Computed values

We ran GGA-PBEsol on LaThPt<sub>4</sub>Si<sub>4</sub> (lanthanum thorium platinum silicide) (space group #65) and found that its polycrystalline longitudinal sound velocity is 4.338 km/s, its aggregate shear-wave velocity V<sub>S</sub> is 2.003 km/s and its Debye temperature (elastic) is 257.7 K.
We ran SevenNet-l3i5 (machine-learned potential) on ZrNbMn2 (space group Fm-3m) and found that its polycrystalline longitudinal sound velocity is 4.794 km/s, its aggregate shear-wave velocity V<sub>S</sub> is 1.794 km/s and its Debye temperature (elastic) is 242.0 K.